Calculated properties

r2SCAN shifted to the HSE06 gap predicts that AlGaAg2S4 (I-4) has a refractive index at long wavelengths of 2.34, an electronic permittivity of 5.49, a refractive index at 589 nm of 2.46, a birefringence at long wavelengths of 0.055, a birefringence at 589 nm of 0.056 and an onset of direct absorption at 1 per μm of 2.87 eV.

r2SCAN+U+rVV10 shifted to the HSE06 gap predicts that Mn2CaI6 (P-31m) has a refractive index at long wavelengths of 2.08, an electronic permittivity of 4.34, a refractive index at 589 nm of 2.16, a birefringence at long wavelengths of 0.039, a birefringence at 589 nm of 0.047 and a Abbe number of 20.

r2SCAN shifted to the HSE06 gap + spin-orbit coupling predicts that BiLaNa2S4 (P2/m) has a refractive index at long wavelengths of 2.61, an electronic permittivity of 6.80, a refractive index at 589 nm of 2.93, a birefringence at long wavelengths of 0.210, a birefringence at 589 nm of 0.330 and an onset of direct absorption at 1 per μm of 2.43 eV.

r2SCAN shifted to the HSE06 gap gives TmLaS3 (Pnma) a refractive index at long wavelengths of 2.55, an electronic permittivity of 6.49, a refractive index at 589 nm of 2.73, a birefringence at long wavelengths of 0.037, a birefringence at 589 nm of 0.050 and an onset of direct absorption at 1 per μm of 2.51 eV.